{"formula": "RbIF", "sg": "I4/mmm", "xc": "PBE0", "calculated electronic band gap [eV]": 3.2}
{"formula": "G-phase MnAl12", "case": "+1.5% equibiaxial strain in (001)", "xc": "DFT-HSE06", "calculated electronic band gap [eV]": 0.0}
{"formula": "carbon diselenide (CSe2)", "sg": "P42/mnm", "case": "initial structure: P42/mnm", "xc": "r2SCAN+rVV10", "calculated electronic band gap [eV]": 2.4}
{"formula": "10H-zinc monosulfide", "case": "shear strain of +1.5% between the [11-20] and [1-100] directions", "xc": "GW (G0W0@r2SCAN)", "remark": "doubtful: the k-mesh, or the interpolation on it, may be too coarse", "calculated electronic band gap [eV]": 3.6, "experiment": "unstrained ZnS (phase not stated): band gap 3.8 eV (298 K)"}